ZrAuIn (P-62m), (10-10) surface, 18.7 Å film
functional: DFT (LDA)
remark: doubtful: it includes the strain energy of another functional's geometry
specific surface energy: 1.88 J/m^2

MgZrTiO5 (C2/m), (001) surface, 10.2 Å film
functional: SevenNet-l3i5 (machine-learned potential)
specific surface energy: 1.33 J/m^2